Within r²SCAN, HfC (hafnium carbide) (Fm-3m, #225) (under (001)[110] shear, all other stress components relaxed) is found to have a d_min(Hf–C) at peak stress (neighbor pairs of the unstrained lattice) of 2.3 angstrom and a largest separation of initially neighbouring hafnium and carbon atoms at the highest stress reached of 2.45 angstrom.